r2SCAN+rVV10 gives Cl substituting for B in HfFe5B2 (Immm) (12.5% Cl) a density of states within about 0.4 eV of the Fermi energy of 0.451 states/eV per atom, an electron spin polarization in an energy window around E_F of -8.80 %, a total spin moment m_s of the cell of 45.51 μB and a highest spin magnetic moment among all atomic sites of 2.621 μB.

PBEsol gives a neutral Sr vacancy (V_Sr) in Sr₂RhCoSi₂ (P-4m2) (calculated in a cell of 24 atoms) a density of states within about 0.4 eV of the Fermi energy of 0.576 states/eV per atom.